Simulation summary

crystal	symmetry	case	method	remark	surface energy per unit area [J m-2]
CsLiTeO4(100) slab	I-4, No. 82	film thickness 15.1 Å	PBE+D3(BJ)	doubtful: it includes the strain energy of another functional's geometry	0.36
W2GeSi3	Amm2	(010) surface, 4.6 Å film	PBEsol	-	2.29
PbSnSSe(11-20) slab	R3m, No. 160	film thickness 6.4 Å	PBEsol	-	0.50
Mg2ZnO3(10-10) slab	P-3m1, No. 164	film thickness 5.2 Å	PBEsol	-	2.33